formula; system; method; remark; result
adsorbate-free β-Ga₂O₃(010); "surface Ga atom (bonded to 3 O, and to N of the adsorbate; level with the adsorbate-free surface's top heavy atom) beside intact adsorbed SiMe3(NMe2), coverage = 0.73/nm2"; HSE06 ΔSCF on r²SCAN+rVV10 geometries; "its lab check passed, but had no case like this; the surface is metastable, as it has a lower form"; Ga 2p3/2 binding energy shift relative to the substrate peak -0.19 eV
clean Ru(10-10) surface after uptake of 4.4 N atoms/nm²; A = 0.92 nm² per surface cell; r²SCAN+rVV10; r2SCAN+rVV10's magnetism here may be an artefact; number of cleaved back bonds in the supercell 0
solid Fe(C9H10BN6)2 (C9H10BN6 has SMILES c1cnn([BH-](n2cccn2)n2cccn2)c1); P42/ncm phase, molecular solid, 4 formula units in each primitive cell; r²SCAN+rVV10//rev-vdW-DF2; the same calculation in rev-vdW-DF2 missed its lab check on differences between like compounds; "energy of sublimation in the static-lattice approximation 151.9 kJ mol⁻¹; ΔH_sub(298 K) 148.0 kJ mol⁻¹"
hydroxyl-covered m-ZrO₂(-111) bearing 4.5 bridging OH/nm²; ordered monolayer of the silanetriol C18H40O3Si (O-H* + R-Si(OH)3 → O-Si(OH)2R* + H2O, R = octadecyl); optB88-vdW on rev-vdW-DF2 geometries; "not checked against measurements; the silanes aren't cross-linked; a small difference, which magnifies errors; at one density or more, includes a rearrangement of the surface; at one density or more, protons moved, so the layer isn't quite the equation's product"; grafting energy per additional molecule between grafting densities of 2.25 and 4.51 nm⁻² (negative = favourable) -2.7 eV